Formula	Symmetry	Case	Theory	Remark	Result
MoAlN2	P3m1	C substituting for N (next to 3 Al and 1 Mo), 25% C	r²SCAN	-	DOS within ~0.4 eV of EF 0.420 states/eV per atom
MnVSn2Se8	P-1	-	rVV10	not the ground state; doubtful: it relaxed to a cell whose proportions differ from the given one's by over 8%	DOS within ~0.4 eV of EF 0.585 states/eV per atom; spin polarization around the Fermi energy 31.47 %; G_Hill 16.62 GPa; Hill Young's modulus EH 43.95 GPa; highest Γ-point phonon frequency of the simulation cell 234.3 cm^-1; largest single-site spin moment (m_max) 2.966 μB
Ta2Nb4CN5	P-6m2	antimony-on-nitrogen substitution (Sb_N) (site 1 of 3), 1 out of 20	HSEsol	-	DOS within ~0.4 eV of EF 0.215 states/eV per atom
V3SnO8	P2	bismuth-on-vanadium substitution (Bi_V) (site 2 of 3), 1 out of 6	MS0	-	DOS within ~0.4 eV of EF 0.088 states/eV per atom; spin polarization around the Fermi energy 82.73 %; M_tot per cell 4 μB; largest single-site spin moment (m_max) 1.706 μB
La4PdPt3Si4	C2	-	r²SCAN	-	DOS within ~0.4 eV of EF 0.605 states/eV per atom; ΔE_mix vs. I41md LaPdSi and I41md LaPtSi -1.825 meV per atom
TiOBr	Pmmn	selenium-on-bromine substitution (Se_Br), 1 out of 8	TM	-	DOS within ~0.4 eV of EF 0.632 states/eV per atom
LaPtInGa2	P4/nmm	neutral platinum vacancy defect (Vac_Pt), calculated in a cell of 30 atoms	MVS	-	DOS within ~0.4 eV of EF 0.393 states/eV per atom
BiIn2Sb3Te9	P1	neutral F interstitial, 30-atom cell	rVV10	-	DOS within ~0.4 eV of EF 0.374 states/eV per atom
IrRh	R-3m	neutral C interstitial, 32-atom cell	HISS	-	DOS within ~0.4 eV of EF 0.727 states/eV per atom
Chevrel-phase NaMo6Se8	-	neutral selenium vacancy defect (Vac_Se) (next to 4 Mo), calculated in a cell of 30 atoms	HSE06	doubtful: the average over energy may be far from the value at the Fermi level itself, and can even change the other way	DOS within ~0.4 eV of EF 0.220 states/eV per atom
Sb7As	Fmm2	-	HSE06+D3(BJ)	doubtful	DOS within ~0.4 eV of EF 0.106 states/eV per atom
CaPt3B	Pm	neutral boron self-interstitial (B_i), calculated in a cell of 30 atoms	r²SCAN	-	DOS within ~0.4 eV of EF 0.241 states/eV per atom